1. BaAl4 in I4/mmm, neutral Al vacancy (5-fold site), 45-atom cell: r2SCAN average outward relaxation of the first-neighbor shell around the defect -0.027 Å, max. displacement of host atoms 0.113 Å
2. MgZnO₂ in P3m1, No. 156, iron atom occupying a zinc lattice site (site 2 of 3), 11.1% Fe substitution: PBEsol (remark: doubtful: the moment doesn't fit the electron count, so bands are partly filled on this k-mesh) total spin magnetic moment of the cell 4.462 μB, maximum site-projected spin moment 3.344 μB